{"compound": "Ir8Pt3Hg3CdGa3Al6", "space_group": "Pmm2", "method": "r2SCAN", "mean atomic volume [A^3/atom]": 15.2}